First-principles data

* Sb2Te3 [R-3m], sheet, 1 layer: r2SCAN ionization potential 5.02 eV
* MgZnSe<sub>2</sub>(11-20) surface [R3m], 12.2 Å film: PBEsol ionization potential 5.93 eV
* tungsten(IV) sulfide, neutral sulfur-on-tungsten antisite defect (S<sub>W</sub>) in a sheet, 36-atom cell: PBEsol ionization potential 5.30 eV
* Bi<sub>3</sub>SbTe<sub>6</sub> [Cm], atomically thin sheet, 2 layers: rVV10 (remark: doubtful) ionization potential 4.99 eV